| formula | system | theory | remark | gallium-69 contact hyperfine constant [MHz] | dipolar hyperfine coupling T(⁶⁹Ga) (A∥ = A_iso + 2T) [MHz] |
|---|---|---|---|---|---|
| monoclinic Ga₂O₃ | pair made of Ga-site Ca and Ga-site In, charge +1, spin 1, on the Ga site with 6 O at a mean 2.00 Å and the Ga site with 6 O at a mean 2.00 Å, about C1 symmetry, nucleus: Ga with 4 O at 1.80 to 1.90 Å, 3.88 Å from the atom with the most spin | r2SCAN on HSE06 geometries | the isotropic part lacks core polarization; in a test radical the isotropic part was over 25% off the all-electron value | -39.2 | 0.81 |